First-principles data

Formula & Space group & Case & Theory & Remark & Result \\
\hline
1T-hafnium disulphide & - & $\mathrm{W_{Hf}}$ & HSE06 & - & d$_{NN}$(W–S) at q = +2 2.29 Å; magnitude of the W displacement from its lattice site for defect charge +2 0.29 Å; d$_{NN}$(W–S) at q = +1 2.29 Å; magnitude of the W displacement from its lattice site for defect charge +1 0.14 Å; d$_{NN}$(W–S) at q = 0 2.45 Å; magnitude of the W displacement from its lattice site for defect charge 0 0.00 Å \\
2H-molybdenum(IV) sulfide & P6$_{3}$/mmc, No. 194 & $\mathrm{W_{i}}$ & r2SCAN+rVV10 & this charge state isn't settled & d$_{NN}$(W–S) at q = +2 2.42 Å; d$_{NN}$(W–S) at q = +1 2.41 Å; d$_{NN}$(W–S) at q = 0 2.23 Å; d$_{NN}$(W–S) at q = -1 2.22 Å \\